Compound & Method & Strain and steric energy [eV per dimer] & Ionization energy E$_{I}$ [eV] \\
\hline
H$_{3}$C–Si(NH)–O–Si–CN surface dimer at +1.5% strain & PBE & 0.93 & 5.64 \\
dimer configuration with oxygen bridging H–Si on the left and Si(O)(O)–F on the right & PBE & 0.34 & 5.66 \\
Cl-Si(O)(O)-Si-Br surface dimer & PBE & 0.93 & 5.53 \\
H3C–Si–NH–Si(O)(O)–CH3 dimers at +2% strain & PBE & 0.93 & 3.51 \\
H$_{3}$C–Si(NH)–O–Si(O)–OH dimer under +1.5% strain & PBE & 1.17 & 3.80 \\
+1.5% strained surface with H$_{3}$CO–Si(O)(O)–Si(O)(O)–NH$_{2}$ dimers & PBE & 1.13 & 3.71 \\
HO-Si-NH-Si(O)-OCH$_{3}$ dimer structure at ε = +0.5% & PBE & 0.36 & 3.73 \\
F–Si–S–Si(O)(O)–H surface dimer (strain ε = −1%) & PBE & 0.87 & 5.28 \\